At the r2SCAN level, the (100) face of Cl5Fr2MoO (#107) (7.3 Å thick) shows a theoretical band gap of 1.67 eV.

At the r2SCAN level, Al2Mo2Ti (#127) shows a density of states within about 0.2 eV of the Fermi level of 0.325 states/eV per atom.

According to SCAN, the V_Al⁰ defect (site 1 of 3) in AlAs2Ga (#1) (24-site supercell, all Δμ = 0 relative to the elemental phases) (remark: doubtful: it includes the strain energy of another functional's geometry) has a formation energy of 4.11 eV.

According to MACE-MPA-0 (machine-learned potential), the (110) surface of Sc2RuSn (P4/mmm) (4.5 Å film) has a surface energy of 1.16 J/m2.

According to SCAN+rVV10, the (11-20) face of CoInNi2Sb (#187) (6.2 Å thick) has a theoretical band gap of 0.00 eV.

According to HSE06, a neutral La interstitial in LaY3As4 (Cmmm) (32-atom cell) has a density of states within about 0.4 eV of the Fermi level of 0.196 states/eV per atom.

At the PET-MAD-S 1.6 (machine-learned potential) level, the (110) face of AuSb (#225) (4.0 Å thick) shows a surface energy of 0.65 J/m2.

According to r2SCAN, Ca2GeSnSr4Te8 (#12) has an energy of mixing from Sr2CaSnTe4 and Sr2CaGeTe4 in the P2/m structure of 2.087 meV/atom.

At the AM05 level, Fe2Pd8Pt (C2/m) shows a density of states within about 0.4 eV of the Fermi level of 0.974 states/eV per atom, a spin polarisation near the Fermi level of -27.98 % and a largest spin moment on one atom of 3.229 μB.

According to LAK, a neutral As interstitial in FeZrAs2 (P4/nmm) (32-atom cell) has a density of states within about 0.4 eV of the Fermi level of 0.455 states/eV per atom.

According to r2SCAN, the (100) face of As4Ga3In2Sb (#119) (6.3 Å thick) (remark: doubtful) has a work function of 4.63 eV.

At the r2SCAN+D3(BJ) level, a 2D sheet of S2SeSn2Te (#6) (1L nanosheet) shows a mean distance to the nearest neighbour of 2.669 Å, a height between the outermost atoms of 3.268 Å, a lattice constant a of 3.822 Å and a lattice constant b of 6.588 Å.

According to HSE06, the (110) face of MoW5 (#123) (6.7 Å thick) (remark: doubtful) has a density of states within about 0.2 eV of the Fermi level of 0.671 states/eV per atom.

At the r2SCAN+SOC level, the (010) surface of TaPt2Si3 (Pmc21) (9.3 Å film) shows a work function of 4.17 eV.

According to HISS, AsGa3InSb3 (#160) has a density of states within about 0.4 eV of the Fermi level of 0.033 states/eV per atom.

According to HSE06, the (110) face of InY2Zn (#225) (7.7 Å thick) (remark: doubtful: it includes the strain energy of another functional's geometry) has a surface energy of 1.06 J/m2.

At the r2SCAN level, CrMo2N4Ru (#164) shows a density of states within about 0.4 eV of the Fermi level of 0.666 states/eV per atom.

At the PBEsol level, the (001) face of scheelite ErO4V (5.5 Å thick) shows a net magnetic moment of 0.50 μB/atom.

According to r2SCAN+rVV10, Al3Ti4 (#65) has a density of states within about 0.4 eV of the Fermi level of 0.618 states/eV per atom.

At the PBEsol level, the P_Rh⁰ defect (14-fold site) in P2Rh5Sc2 (#123) (simulation box of 36 atoms) shows a density of states within about 0.4 eV of the Fermi level of 0.425 states/eV per atom.

At the r2SCAN level, YRu4P12 (Im-3) shows a theoretical band gap of 0.00 eV. In experiments on it, the band gap is 0 eV (filled skutterudite, a metal, no gap).

At the r2SCAN-L level, the (100) face of MoV5 (#65) (8.5 Å thick) shows a theoretical band gap of 0.00 eV.

According to HSE06, the N_O defect (next to 2 Te) in O4Rb2Te (#139) (1 out of 20) has a theoretical widest gap near the Fermi level of 2.422 eV, a theoretical gap between filled and empty levels of 2.422 eV, a net spin moment of the cell of 1 μB and a largest spin moment on one atom of 0.733 μB.

According to OFR2, a neutral Ti-on-Pt antisite in Ti2PtSi2 (P4/mbm) (30-atom cell) has a density of states within about 0.4 eV of the Fermi level of 0.626 states/eV per atom.